Simulation summary

- Th3P4-type La3Te4, (2 1 1) surface plane, slab: large: DFT-r2SCAN OH adsorption energy (r2SCAN) -2.33 eV
- pyrochlore Cd2Ta2O7, Ga in an interstitial position (Ga_i): a hydrogen-like model (on r2SCAN's band mass) (remark: a hydrogen-like estimate) donor ionisation energy (EC − ED) 0.00 eV